## InAlSbBi (R3m), (11-20) surface, 4.6 Å film
DFT-HSE06 results
VBM depth below vacuum: 5.09 eV

## trigonal SnPbSSe (P3m1, no. 156), (11-20) face, 4.1 Å thick
DFT-PBE results
VBM depth below vacuum: 4.89 eV